First-principles data

- cubic PdSe2, substitutional Au impurity at the Pd site (AuPd), sublattice concentration 1/8: DFT-r2SCAN D(E) averaged from about 0.4 eV below to about 0.4 eV above EF 0.543 states/eV per atom
- Al4BiAs2Sb (11-20) surface (No. 160), 8.5 Å slab: PBE+D3 valence band maximum below the vacuum level 4.65 eV
- BaPbHf2O6 (No. 107): DFT (LDA) average electronic part of the relative permittivity 5.414, zero-frequency electronic refractive index (directional average) 2.327, Δn (ne − no) -0.027
- CdHg2STe2 (11-20) surface (No. 156), 4.5 Å slab: DFT-PBE valence band maximum below the vacuum level 5.35 eV
- Zr4VC5 (No. 166), substitutional B impurity at the C site (B_{C}) (site 2 of 3), 6.67% B doping: DFT-PBEsol D(E) averaged from about 0.4 eV below to about 0.4 eV above EF 0.325 states/eV per atom
- PtS2 (No. 164), two-dimensional structure, thickness of 5 layers: PBE+D3(BJ) valence band maximum below the vacuum level 5.23 eV
- Ba2ZrRuO6 (No. 225): revPBE net magnetization 0.20 μB per atom
- Cu6Hg3As4S12 (No. 146), substitutional O impurity at the S site (OS) (site 4 of 4), sublattice concentration 1/12: DFT-r2SCAN (remark: doubtful: it includes the strain energy of another functional's geometry) substitutional energy -0.66 eV